DFT results

HISS predicts that an N dangling bond (backed by three Al) near the interface of Al2O3 on Al0.25Ga0.75N(0001) (1.3 Å into the Al0.25Ga0.75N from interface 2, the N face, (000-1), of Al0.25Ga0.75N against Al2O3) (remark: one site in one model; shallow levels aren't counted) has a q(EF = E_VBM), Al0.25Ga0.75N of 1 e and a favored charge state under n-type-limit conditions, EF = EC of Al0.25Ga0.75N of -1 e.